## tetragonal GaHfTe (P4/nmm, No. 129)
DFT (r2SCAN) results
states at the Fermi level per eV per atom of its element (Ga 4s): 0.023
states at the Fermi level per eV per atom of its element (Ga 4p): 0.35
states at the Fermi level per eV per atom of its element (Hf 5d): 0.65
states at the Fermi level per eV per atom of its element (Te 5s): 0.013
states at the Fermi level per eV per atom of its element (Te 5p): 0.19

## cubic tristrontium diphosphide (Ia$\bar{3}$, No. 206)
r²SCAN+rVV10 results
computed least direct gap: 1.70 eV